Computed values

HSE06-D3(BJ)//r²SCAN+rVV10 run on α-cristobalite SiO2(101) at a hydroxyl coverage of 4.9 nm⁻² (one OH per silanol Si), reaction Al-O-H* + GaMe3 → Al-O-GaMe2* + CH4 (next cycle's ligand exchange; following O-H* + AlMe3 → O-AlMe2* + CH4 and then O-AlMe2* + H2O → O-AlMe(OH)* + CH4 and then O-AlMe(OH)* + H2O → O-Al(OH)2* + CH4; the grafted Al is bonded to one O and one OH of the surface), 1.63 nm² supercell (remark: r2SCAN+rVV10 missed its lab check on barriers; the reference surface relaxed to a lower form; the starting fragment isn't quite the equation's) finished: barrier height ΔE‡ referenced to the adsorbed reactant state = 0.59 eV, E_TS relative to the separated reactants = -0.49 eV, reverse barrier from the adsorbed products = 1.66 eV